First-principles data

| formula | symmetry | observed | method | result |
|---|---|---|---|---|
| Ca<sub>2</sub>Ni<sub>3</sub>O<sub>6</sub> | C2/m | - | r²SCAN | ρ<sub>calc</sub> 4.83 g/cc; ΔE vs. competing phases 78 meV atom⁻¹; cohesive energy per atom 5.02 eV per atom |
| Na<sub>3</sub>VO<sub>4</sub> | Pmn2<sub>1</sub> | Na3VO4 (cubic): density 2.722 g/cm³ | r²SCAN | ρ<sub>calc</sub> 2.60 g/cc; cohesive energy per atom 4.75 eV per atom |
| Sr<sub>8</sub>Ni | P-6m2 | - | r²SCAN | ρ<sub>calc</sub> 2.80 g/cc; cohesive energy per atom 2.09 eV per atom; density of states at the Fermi level 0.82 per eV per atom |
| α-SnO | - | density 6.4 g/cm³ (tetragonal, PbO (red) type, X-ray) | rev-vdW-DF2 | ρ<sub>calc</sub> 6.22 g/cc; ΔE vs. competing phases -32 meV atom⁻¹ |
| SiCCl4F4 | P-43m | - | r2SCAN+rVV10 | ρ<sub>calc</sub> 1.93 g/cc; ΔE vs. competing phases 45 meV atom⁻¹; cohesive energy per atom 3.94 eV per atom |
| La<sub>2</sub>HgO<sub>4</sub> | C2/m | - | r²SCAN | ρ<sub>calc</sub> 7.27 g/cc; ΔE vs. competing phases -76 meV atom⁻¹; cohesive energy per atom 5.63 eV per atom |
| Ag2ZrCl6 | P-31c | - | r2SCAN+rVV10 | ρ<sub>calc</sub> 3.92 g/cc; ΔE vs. competing phases 7 meV atom⁻¹; cohesive energy per atom 3.74 eV per atom |
| CuAu3I4 | C2/m | - | r2SCAN+D4 | ρ<sub>calc</sub> 7.55 g/cc; ΔE vs. competing phases 39 meV atom⁻¹ |
| CoZrI<sub>5</sub>Br | C2/m | - | r2SCAN+U | ρ<sub>calc</sub> 4.22 g/cc; ΔE vs. competing phases 35 meV atom⁻¹ |
| NaVH<sub>4</sub> | P-6 | - | r²SCAN | ρ<sub>calc</sub> 2.60 g/cc; ΔE vs. competing phases 59 meV atom⁻¹; cohesive energy per atom 2.69 eV per atom |
| B2 YIn | Pm-3m | - | GGA-PBE | ρ<sub>calc</sub> 6.33 g/cc; ΔE vs. competing phases -20 meV atom⁻¹; cohesive energy per atom 3.76 eV per atom; density of states at the Fermi level 0.54 per eV per atom |
| K<sub>2</sub>LiAlF<sub>6</sub> | P4/mmm | K2LiAlF6 (high-temperature form, P3m1): density 2.996 g/cm³ (single crystal, directly measured density) | r²SCAN | ρ<sub>calc</sub> 3.07 g/cc; ΔE vs. competing phases 47 meV atom⁻¹; cohesive energy per atom 4.66 eV per atom |
| AgGaSe<sub>2</sub> | Pna2<sub>1</sub> | AgGaSe2 (I-42d): cohesive energy 3.651 eV per atom (mass spectrometry); AgGaSe2 (chalcopyrite, I-42d): density 5.84 g/cm³ (X-ray) | GGA-PBE | ρ<sub>calc</sub> 5.40 g/cc; cohesive energy per atom 3.05 eV per atom |
| Li7U2N6 | Cmmm | - | r²SCAN | ρ<sub>calc</sub> 4.91 g/cc; ΔE vs. competing phases 64 meV atom⁻¹; cohesive energy per atom 4.40 eV per atom; density of states at the Fermi level 0.26 per eV per atom |
| (SCl<sub>2</sub>)(POCl<sub>3</sub>) | P-1 | - | r2SCAN+D4 | ρ<sub>calc</sub> 2.06 g/cc; ΔE vs. competing phases 41 meV atom⁻¹ |
| TaV2C2P | P63/mmc | - | r²SCAN | ρ<sub>calc</sub> 8.41 g/cc; ΔE vs. competing phases 29 meV atom⁻¹; cohesive energy per atom 6.71 eV per atom; density of states at the Fermi level 0.53 per eV per atom |
| inverse perovskite Sm<sub>3</sub>SnN | - | - | r²SCAN | ρ<sub>calc</sub> 8.15 g/cc; ΔE vs. competing phases -14 meV atom⁻¹; density of states at the Fermi level 0.54 per eV per atom |
| Ba<sub>3</sub>CuMn<sub>2</sub>O<sub>9</sub> | P6<sub>3</sub>/mmc | - | r²SCAN | ρ<sub>calc</sub> 6.40 g/cc; ΔE vs. competing phases 114 meV atom⁻¹; cohesive energy per atom 5.01 eV per atom; density of states at the Fermi level 0.52 per eV per atom |
| (SBr<sub>2</sub>)(POBr<sub>3</sub>) | P2<sub>1</sub>/m | - | r2SCAN+D4 | ρ<sub>calc</sub> 3.15 g/cc; ΔE vs. competing phases 75 meV atom⁻¹ |
| Mg<sub>3</sub>Rh<sub>3</sub>PtBi | R-3m | - | r²SCAN | ρ<sub>calc</sub> 10.24 g/cc; cohesive energy per atom 4.18 eV per atom; density of states at the Fermi level 0.39 per eV per atom |
| DyPd2B | P6222 | - | GGA-PBE | ρ<sub>calc</sub> 9.80 g/cc; ΔE vs. competing phases 78 meV atom⁻¹; density of states at the Fermi level 0.23 per eV per atom |
| ZnFe<sub>2</sub>F<sub>8</sub> | C2/m | - | r2SCAN+U | ρ<sub>calc</sub> 3.92 g/cc; ΔE vs. competing phases 81 meV atom⁻¹ |
| H4P4O12 | I-4 | H4P4O12 (phase not stated): density 2.17 g/cm³ | r²SCAN | ρ<sub>calc</sub> 1.67 g/cc; cohesive energy per atom 4.71 eV per atom |
| CaZn(CO<sub>3</sub>)<sub>2</sub> | R-3 | density 3.45 g/cm³ (minrecordite) | r²SCAN | ρ<sub>calc</sub> 3.50 g/cc; ΔE vs. competing phases 1 meV atom⁻¹; cohesive energy per atom 5.59 eV per atom |
| CaIn<sub>2</sub>P<sub>2</sub> | P6<sub>3</sub>/mmc | - | r²SCAN | ρ<sub>calc</sub> 4.44 g/cc; ΔE vs. competing phases -69 meV atom⁻¹; cohesive energy per atom 3.51 eV per atom |
| Li<sub>4</sub>In | I4/m | - | r²SCAN | ρ<sub>calc</sub> 2.53 g/cc; ΔE vs. competing phases 9 meV atom⁻¹; cohesive energy per atom 1.99 eV per atom; density of states at the Fermi level 0.32 per eV per atom |
| LiAsSe<sub>2</sub> | Pca2<sub>1</sub> | - | r²SCAN | ρ<sub>calc</sub> 4.25 g/cc; ΔE vs. competing phases 25 meV atom⁻¹; cohesive energy per atom 2.99 eV per atom |
| NaNiMoF6 | P-31c | - | r2SCAN+U | ρ<sub>calc</sub> 4.07 g/cc; ΔE vs. competing phases 15 meV atom⁻¹ |
| LaPO4 | Cmcm | LaPO4 (monazite, P21/c): density 5.08 g/cm³ (calculated from cell) | r²SCAN | ρ<sub>calc</sub> 4.62 g/cc; ΔE vs. competing phases 25 meV atom⁻¹; cohesive energy per atom 6.39 eV per atom |
| Tl<sub>3</sub>B<sub>3</sub>S<sub>10</sub> | P-1 | - | r²SCAN | ρ<sub>calc</sub> 4.45 g/cc; ΔE vs. competing phases 0 meV atom⁻¹; cohesive energy per atom 3.83 eV per atom |
| TlAgS | C2/m | - | optB86b-vdW | ρ<sub>calc</sub> 7.59 g/cc |
| Bi<sub>2</sub>O<sub>3</sub> | C2/c | Bi2O3 (bismite, P21/c): density 9 g/cm³; Bi2O3 (monoclinic, P21/c): cohesive energy 3.573 eV per atom (0 K) | r2SCAN+rVV10 | ρ<sub>calc</sub> 9.46 g/cc; ΔE vs. competing phases 44 meV atom⁻¹; cohesive energy per atom 4.03 eV per atom |